DFT results

## Rb2OsCl4F2 (I4/mmm)
r²SCAN+rVV10 shifted to the HSE06 gap results
refractive index in the long-wavelength limit: 1.74
clamped-ion dielectric permittivity ε(∞): 3.03
589 nm refractive index: 1.77
Δn(λ → ∞): 0.107
refractive-index anisotropy at 589 nm: 0.118
absorption threshold for vertical transitions at α = 1 μm⁻¹: 3.23 eV